When IrCuGa$_4$ in I4$_1$/amd is calculated with DFT-r2SCAN, the real part of the dielectric function at 633 nm is -13 and the absorptive part ε$_2$ of the complex permittivity for 633 nm light is 9.4.
When ErAgW$_2$O$_8$ in C2/m is calculated with DFT-r2SCAN, the n(Ag 4d) per atom summed over filled states is 9.9, the normalized first moment of the occupied Ag 4d projected density of states about the VBM is -1.11 eV, the n(Er 5d) per atom summed over filled states is 1.1, the normalized first moment of the occupied Er 5d projected density of states about the VBM is -3.80 eV, the n(W 5d) per atom summed over filled states is 3.1 and the normalized first moment of the occupied W 5d projected density of states about the VBM is -4.65 eV.
When Cs2PrNdS4 in P2/m is calculated with r2SCAN+rVV10, the electron DOS mass m$_{de}$ is 1.2 m₀, the effective DOS N$_c$ (T = 300 K) is 3.3e+19 cm⁻³, the energy difference between the first and second conduction bands is 0.00 eV, the hole effective mass is 1.1 m₀, the hole DOS effective mass is 2.0 m₀ and the N$_v$ at 300 K is 7.1e+19 cm⁻³.
We ran r2SCAN+rVV10 on Ba$_2$IrGa in R3m and found that its interband part of Im ε(ω) at a photon energy of 0.5 eV is 36, its interband part of Im ε(ω) at a photon energy of 0.75 eV is 24, its interband part of Im ε(ω) at a photon energy of 1 eV is 19, its interband part of Im ε(ω) at a photon energy of 1.25 eV is 19, its interband part of Im ε(ω) at a photon energy of 1.5 eV is 17 and its interband part of Im ε(ω) at a photon energy of 2 eV is 11.
We ran DFT-r2SCAN on Ti4C3 in R-3m and found that its average interband dielectric loss factor ε″ over the 800–2500 nm band is 28.
We ran r2SCAN+U shifted to the HSE06 gap on RbMnO$_2$ in P$\bar{1}$ and found that its lowest photon energy with direct absorption coefficient α$_{dir}$ ≥ 1 μm⁻¹ is 3.92 eV, its calculated onset energy in excess of the band gap E$_g$ is 0.16 eV, its lowest photon energy with direct absorption coefficient α$_{dir}$ ≥ 10 μm⁻¹ is 4.39 eV, its linear absorption coefficient (direct transitions, 589 nm) is 0.00 per μm and its theoretical maximum power conversion efficiency of a 0.5 μm thick solar cell from direct absorption is 0.1 %.
We ran DFT-HSE06 on BaPt$_2$S$_3$ in P4$_1$2$_1$2 and found that its calculated band-gap energy is 2.07 eV.
When ZrOSe in P2$_1$3 is calculated with DFT-r2SCAN, the energy separation ΔE to the next valence band is 0.00 eV.
We ran DFT-r2SCAN on LaPdPtGa$_2$ in P4/nmm and found that its density of electronic states at ε$_F$ is 0.60 per eV per atom.
When RuRhSn$_4$ in I4/mcm is calculated with DFT-r2SCAN, the density of states at the Fermi level with spin-orbit coupling is 0.44 per eV per atom.
We ran r2SCAN+U+rVV10 on RbPbVBr6 in C2 and found that its site-projected magnetic moment of V is 1.86 μB.
We ran DFT-r2SCAN on FeCo$_5$ in P$\bar{6}$2m and found that its average interband dielectric loss factor ε″ over the 800–2500 nm band is 28.